| formula | system | method | remark | result |
|---|---|---|---|---|
| gaseous B(CH2Ph)Cl2 | name: (benzyl)dichloroborane | binary-encounter-Bethe (BEB) theory on Hartree-Fock orbitals with an ωB97M-V threshold | not checked against measurements | total electron impact ionisation cross-section at 70 eV 22.2 Å²; total electron impact ionisation cross-section at 100 eV 21.5 Å²; total electron impact ionisation cross-section at 200 eV 17.0 Å²; total electron impact ionisation cross-section at 500 eV 9.90 Å²; total electron impact ionisation cross-section at 1000 eV 5.98 Å² |
| rutile modification of TiO2 | (101) film strained 50% of the way to the lattice of RuO2, space group P21/c, the ideal rutile cell's axes, single domain at 0 K and fixed strain | LDA | the same calculation in r2SCAN+rVV10 missed its lab check; undoped rutile TiO2 comes out much too soft | ΔD/(ε_0 ΔE) normal to the film between E = ±1 MV/cm 226; through-thickness polarization induced by a 1 MV/cm field 19.90 μC/cm²; electrostatic energy density stored at 1 MV/cm along the film normal 9.11 J/cm³ |